YInTe3 in Ama2 by r²SCAN+SOC -> valence-band spin-splitting energy 4 meV, valence-band spin-splitting constant 0.18 eV Å, spin splitting of the conduction band 16 meV, spin-splitting coefficient α for conduction electrons 0.53 eV Å
CaWON2 in Pmc21 by r²SCAN+SOC -> valence-band spin-splitting energy 4 meV, spin splitting of the conduction band 53 meV
RbTlCdCl6 in P312 by r²SCAN+SOC -> valence-band spin-splitting energy 19 meV, valence-band spin-splitting constant 0.07 eV Å, spin splitting of the conduction band 0.00 meV
Na4TaNb3N8 in R-3m by r²SCAN+SOC -> valence-band spin-splitting energy 0.00 meV, valence-band spin-splitting constant 0.00 eV Å, spin splitting of the conduction band 0.00 meV, spin-splitting coefficient α for conduction electrons 0.00 eV Å
AgAuH2F8 in C2/m by r²SCAN+SOC -> valence-band spin-splitting energy 0.00 meV, valence-band spin-splitting constant 0.00 eV Å, spin splitting of the conduction band 0.00 meV, spin-splitting coefficient α for conduction electrons 0.00 eV Å
ThI2Cl2 in C2/m by r²SCAN+SOC -> valence-band spin-splitting energy 0.00 meV, valence-band spin-splitting constant 0.00 eV Å, spin splitting of the conduction band 0.00 meV, spin-splitting coefficient α for conduction electrons 0.00 eV Å
ZnSe2O5 in C2/c by r²SCAN+SOC -> valence-band spin-splitting energy 0.00 meV, valence-band spin-splitting constant 0.00 eV Å, spin splitting of the conduction band 0.00 meV, spin-splitting coefficient α for conduction electrons 0.00 eV Å
Rb5(HF2)F4·2H2O in Pccn by r²SCAN+SOC -> valence-band spin-splitting energy 0.00 meV, valence-band spin-splitting constant 0.00 eV Å, spin splitting of the conduction band 0.00 meV, spin-splitting coefficient α for conduction electrons 0.00 eV Å
Cs3NaW2O8 in P-3m1 by r²SCAN+SOC -> valence-band spin-splitting energy 0.00 meV, valence-band spin-splitting constant 0.00 eV Å, spin splitting of the conduction band 0.00 meV, spin-splitting coefficient α for conduction electrons 0.00 eV Å
Cs2HgZn2Se4 in C2/m by r²SCAN+SOC -> valence-band spin-splitting energy 0.00 meV, valence-band spin-splitting constant 0.00 eV Å, spin splitting of the conduction band 0.00 meV, spin-splitting coefficient α for conduction electrons 0.00 eV Å
Ra2BiNbO6 in R-3 by r²SCAN+SOC -> valence-band spin-splitting energy 0.00 meV, valence-band spin-splitting constant 0.00 eV Å, spin splitting of the conduction band 0.00 meV, spin-splitting coefficient α for conduction electrons 0.00 eV Å
Ca2MgO3 in P-3m1 by r²SCAN+SOC -> valence-band spin-splitting energy 0.00 meV, valence-band spin-splitting constant 0.00 eV Å, spin splitting of the conduction band 0.00 meV, spin-splitting coefficient α for conduction electrons 0.00 eV Å
Rb2HgCdCl6 in I4/m by r²SCAN+SOC -> valence-band spin-splitting energy 0.00 meV, valence-band spin-splitting constant 0.00 eV Å, spin splitting of the conduction band 0.00 meV, spin-splitting coefficient α for conduction electrons 0.00 eV Å
SrThF6 in Fm-3m by r²SCAN+SOC -> valence-band spin-splitting energy 0.00 meV, valence-band spin-splitting constant 0.00 eV Å, spin splitting of the conduction band 0.00 meV, spin-splitting coefficient α for conduction electrons 0.00 eV Å
Li2B6O9F2 in Cc by r²SCAN+SOC -> valence-band spin-splitting energy 0.00 meV, spin splitting of the conduction band 0.00 meV
KCN in R3m by r²SCAN+SOC -> valence-band spin-splitting energy 0.00 meV, spin splitting of the conduction band 0.00 meV